formula  system  theory  remark  BE(C 1s) relative to E_vac of the surface prior to adsorption (single-line experimental calibration) [eV]
CH3-capped (101) facet of SiO2 in the α-cristobalite phase with 4.9 Si–CH3 bonds per nm²  surface C atom (bonded to 3 H, and to F of the adsorbate; 0.8 Å above the adsorbate-free surface's top heavy atom) beside reacted F2 (split into CH3F (with CH3 from the slab, with no bond to the surface) and F (on Si)), surface coverage 0.61 nm⁻²  PBEsol ΔSCF on r2SCAN+rVV10 geometries  its lab check passed, but had no case like this; other products may be lower  291.87